Calculated properties

Calculations on TaNb5Mo4 (P4/mmm) with DFT-r2SCAN yield an ε1 at 633 nm of -4.1 and a dielectric loss factor ε″ at 633 nm wavelength of 23.
Calculations on Ir₃Si (No. 140) with DFT-r2SCAN yield an ε1 at 633 nm of 18 and a dielectric loss factor ε″ at 633 nm wavelength of 35.
Calculations on ZrAu₂Zn₈ (No. 71) with DFT-r2SCAN yield an ε1 at 633 nm of -2.4 and a dielectric loss factor ε″ at 633 nm wavelength of 29.
Calculations on HgCdPo2 (R3m) with r2SCAN+rVV10 yield an ε1 at 633 nm of 7.9 and a dielectric loss factor ε″ at 633 nm wavelength of 12.
Calculations on SrPd₄Si₁₂ (No. 204) with DFT-r2SCAN yield an ε1 at 633 nm of 0.39 and a dielectric loss factor ε″ at 633 nm wavelength of 21.
With DFT-r2SCAN, we obtain for ScIr₂Ga₇ (No. 139) an ε1 at 633 nm of -1.6 and a dielectric loss factor ε″ at 633 nm wavelength of 15.
With DFT-r2SCAN, we obtain for BaNiPdSn₂ (No. 119) an ε1 at 633 nm of 2.8 and a dielectric loss factor ε″ at 633 nm wavelength of 11.
With DFT-r2SCAN, we obtain for Mg₁₄ZnBi (No. 38) an ε1 at 633 nm of -31 and a dielectric loss factor ε″ at 633 nm wavelength of 16.
Calculations on Ru2Ir3Zn (P4/mmm) with DFT-r2SCAN yield an ε1 at 633 nm of -14 and a dielectric loss factor ε″ at 633 nm wavelength of 33.
With DFT-r2SCAN, we obtain for NbMoRu (P4/nmm) an ε1 at 633 nm of -0.32 and a dielectric loss factor ε″ at 633 nm wavelength of 47.
Calculations on Y4GaAl12 (Im-3m) with DFT-r2SCAN yield an ε1 at 633 nm of -16 and a dielectric loss factor ε″ at 633 nm wavelength of 34.
With DFT-r2SCAN, we obtain for Hf₃CP (No. 63) an ε1 at 633 nm of 1.4 and a dielectric loss factor ε″ at 633 nm wavelength of 19.
Calculations on Pd₂CuAu₄ (No. 12) with DFT-r2SCAN yield an ε1 at 633 nm of -7.6 and a dielectric loss factor ε″ at 633 nm wavelength of 15.
With DFT-r2SCAN, we obtain for Sc₄AlGe₇ (No. 119) an ε1 at 633 nm of -2.1 and a dielectric loss factor ε″ at 633 nm wavelength of 21.
With DFT-r2SCAN, we obtain for SrCaPd2Al4 (Amm2) an ε1 at 633 nm of -5.0 and a dielectric loss factor ε″ at 633 nm wavelength of 11.
With DFT-r2SCAN, we obtain for BaZnSn (No. 194) an ε1 at 633 nm of -1.5 and a dielectric loss factor ε″ at 633 nm wavelength of 12.
With DFT-r2SCAN, we obtain for Pd₃CuGa₂ (No. 72) an ε1 at 633 nm of -6.8 and a dielectric loss factor ε″ at 633 nm wavelength of 24.
Calculations on Rb₃Ag₂CaBr₉ (No. 164) with r2SCAN+rVV10 yield an ε1 at 633 nm of 1.9 and a dielectric loss factor ε″ at 633 nm wavelength of 2.3.
Calculations on Pd4AgAu (Cmmm) with DFT-r2SCAN yield an ε1 at 633 nm of -11 and a dielectric loss factor ε″ at 633 nm wavelength of 17.
Calculations on TiVMoCo (No. 216) with DFT-r2SCAN yield an ε1 at 633 nm of -0.16 and a dielectric loss factor ε″ at 633 nm wavelength of 52.
Calculations on Pd₃PtIn₄ (No. 166) with DFT-r2SCAN yield an ε1 at 633 nm of -2.9 and a dielectric loss factor ε″ at 633 nm wavelength of 6.1.
With DFT-r2SCAN, we obtain for Tb2Pd2In (P4/mbm) an ε1 at 633 nm of -1.7 and a dielectric loss factor ε″ at 633 nm wavelength of 14.
With DFT-r2SCAN, we obtain for La4MgIn12 (Im-3m) an ε1 at 633 nm of -14 and a dielectric loss factor ε″ at 633 nm wavelength of 19.
With DFT-r2SCAN, we obtain for Ca3Ta3VN8 (R-3m) an ε1 at 633 nm of 8.0 and a dielectric loss factor ε″ at 633 nm wavelength of 3.2.
With DFT-r2SCAN, we obtain for Sr3Pd20Si6 (Fm-3m) an ε1 at 633 nm of -6.3 and a dielectric loss factor ε″ at 633 nm wavelength of 16.
With DFT-r2SCAN, we obtain for Mg6Zn2Al (Immm) an ε1 at 633 nm of -32 and a dielectric loss factor ε″ at 633 nm wavelength of 19.
Calculations on Ba₂Pd₂Ga (No. 166) with r2SCAN+rVV10 yield an ε1 at 633 nm of -2.2 and a dielectric loss factor ε″ at 633 nm wavelength of 6.9.
With DFT-r2SCAN, we obtain for Zr₂PtP (No. 11) an ε1 at 633 nm of 5.6 and a dielectric loss factor ε″ at 633 nm wavelength of 16.
Calculations on ScNiPtSn (No. 216) with DFT-r2SCAN yield an ε1 at 633 nm of -0.91 and a dielectric loss factor ε″ at 633 nm wavelength of 16.
Calculations on Sr₂Mg₂Pd (No. 15) with DFT-r2SCAN yield an ε1 at 633 nm of -9.6 and a dielectric loss factor ε″ at 633 nm wavelength of 8.7.
With DFT-r2SCAN, we obtain for La₂Pt₈B (No. 38) an ε1 at 633 nm of -3.9 and a dielectric loss factor ε″ at 633 nm wavelength of 28.
Calculations on CaAl3 (P63/mmc) with DFT-r2SCAN yield an ε1 at 633 nm of -9.8 and a dielectric loss factor ε″ at 633 nm wavelength of 24.